{"compound": "W4Ti3", "space_group": "R3m", "method": "r2SCAN+D3(BJ)-ATM+SOC", "DOS near EF (about ±0.2 eV) [states/eV per atom]": 0.932}
{"compound": "CrRh2", "space_group": "P6_3/mmc, No. 194", "system": "-1% (11-20) biaxial strain", "method": "LDA", "atomic volume [A^3/atom]": 12.4}
{"compound": "Sc4TiNbIn6", "space_group": "I4/mmm", "method": "PBEsol+DMFT", "computed energy band gap [eV]": 0.00}
{"compound": "SrCaCl2", "space_group": "R-3m, No. 166", "method": "r2SCAN", "D_calc [g/cc]": 2.229, "average nearest-neighbor distance ⟨dNN⟩ [Å]": 2.802, "unit-cell edge length a [Å]": 4.685, "c [Å]": 23.35, "mean Cl-site bond distance (CN = 4) [Å]": 2.889}